{"formula": "ZnPd4Ti4", "sg": "#139", "xc": "r2SCAN", "a-axis lattice constant [Å]": 8.464, "cell length c [Å]": 3.836}
{"formula": "chalcopyrite cadmium silicon arsenide", "case": "point defect Rh_{Si}, 1 out of 8", "xc": "r2SCAN", "remark": "doubtful", "net spin magnetization integrated over the cell [μB]": 0.999, "maximum local spin moment [μB]": 0.383}
{"formula": "SnGa4Zn3Ba2", "sg": "#115", "case": "neutral point defect V_{Ga} (site 2 of 3), relative to the pure elements, supercell of 30 atoms", "xc": "PBEsol", "formation enthalpy [eV]": 1.10}
{"formula": "ZnLiNaSe2 (010)", "sg": "#12", "case": "8.1 Å slab", "xc": "SevenNet-0 (machine-learned potential)", "E_surf [J m-2]": 0.38}
{"formula": "ZrHfCSb", "sg": "#164", "case": "neutral point defect C_{i}, relative to the pure elements, supercell of 32 atoms", "xc": "PET-OMAD-S (machine-learned potential)", "formation enthalpy [eV]": 2.16}
{"formula": "CoZr6As2", "sg": "#157", "case": "neutral point defect Zr_{i}, simulation box of 27 atoms", "xc": "r2SCAN", "DOS near EF (about ±0.4 eV) [states/eV per atom]": 0.786}
{"formula": "PtMo12Ge3", "sg": "#47", "case": "point defect As_{Ge} (site 2 of 2), 1 out of 6", "xc": "PBEsol", "DOS near EF (about ±0.4 eV) [states/eV per atom]": 0.529}
{"formula": "Ni3PtCo (110)", "sg": "#107", "case": "5.5 Å slab", "xc": "r2SCAN", "DOS near EF (about ±0.2 eV) [states/eV per atom]": 1.044, "DOS spin polarization near EF [%]": -67.73, "maximum local spin moment [μB]": 2.116}